Computed values

formula	symmetry	functional	result
cubic ScMgPt2	Fm-3m	r²SCAN	states at Fermi level with spin-orbit coupling 0.51 per eV per atom; cohesive energy with spin-orbit coupling 5.10 eV/atom
tetragonal TiMoIr6	P4/mmm	r²SCAN	states at Fermi level with spin-orbit coupling 0.34 per eV per atom